{"formula": "HfO8TiZr2", "sg": "I-42m, #121", "case": "neutral Ti antisite on the Zr site (TiZr), simulation box of 24 atoms", "xc": "r²SCAN", "mean outward shift of the defect site's first shell of neighbours [Å]": -0.175, "largest shift of a host atom [Å]": 0.229}
{"formula": "HgS6Se2Zn7", "sg": "Cm, #8", "case": "neutral Zn antisite on the S site (ZnS) (site 5 of 6), simulation box of 32 atoms", "xc": "PBE", "mean outward shift of the defect site's first shell of neighbours [Å]": 0.129, "largest shift of a host atom [Å]": 0.337}
{"formula": "fluorite CaF2", "case": "neutral missing Ca atom (VCa), simulation box of 24 atoms", "xc": "PBE", "mean outward shift of the defect site's first shell of neighbours [Å]": 0.167, "largest shift of a host atom [Å]": 0.167}
{"formula": "MgO6Zn5", "sg": "R3, #146", "case": "neutral missing Zn atom (VZn) (site 3 of 3), simulation box of 24 atoms", "xc": "PBE", "mean outward shift of the defect site's first shell of neighbours [Å]": 0.232, "largest shift of a host atom [Å]": 0.245}
{"formula": "In2N5Sc2Y", "sg": "C2/m, #12", "case": "neutral In antisite on the Sc site (InSc), simulation box of 30 atoms", "xc": "PBEsol", "mean outward shift of the defect site's first shell of neighbours [Å]": 0.057, "largest shift of a host atom [Å]": 0.073}
{"formula": "CNTi2", "sg": "P4/mmm, #123", "case": "neutral missing N atom (VN), simulation box of 32 atoms", "xc": "PBEsol", "mean outward shift of the defect site's first shell of neighbours [Å]": 0.102, "largest shift of a host atom [Å]": 0.111}
{"formula": "AlAsGaN", "sg": "R3m, #160", "case": "neutral missing Al atom (VAl), simulation box of 28 atoms", "xc": "PBE", "mean outward shift of the defect site's first shell of neighbours [Å]": 0.560, "largest shift of a host atom [Å]": 0.566}
{"formula": "chalcopyrite CuInSe2", "sg": "I-42d", "case": "neutral In vacancy, 32-atom cell", "xc": "PBEsol", "mean outward shift of the defect site's first shell of neighbours [Å]": -0.202, "largest shift of a host atom [Å]": 0.217}
{"formula": "Cd2S3SeZn2", "sg": "P3m1, #156", "case": "neutral missing S atom (VS) (next to 4 Cd), simulation box of 32 atoms", "xc": "r²SCAN", "mean outward shift of the defect site's first shell of neighbours [Å]": -0.369, "largest shift of a host atom [Å]": 0.459}
{"formula": "rhombohedral perovskite AlLaO3", "case": "neutral missing O atom (VO), simulation box of 40 atoms", "xc": "PBE", "mean outward shift of the defect site's first shell of neighbours [Å]": 0.011, "largest shift of a host atom [Å]": 0.055}
{"formula": "CrO4Ta", "sg": "Cmmm, #65", "case": "neutral missing O atom (VO) (next to 2 Cr and 1 Ta), simulation box of 24 atoms", "xc": "PBEsol", "mean outward shift of the defect site's first shell of neighbours [Å]": 0.136, "largest shift of a host atom [Å]": 0.278}
{"formula": "GeMgO4Sn2", "sg": "Pm, #6", "case": "neutral missing Sn atom (VSn) (site 1 of 2), simulation box of 32 atoms", "xc": "rVV10", "mean outward shift of the defect site's first shell of neighbours [Å]": 0.635, "largest shift of a host atom [Å]": 2.176}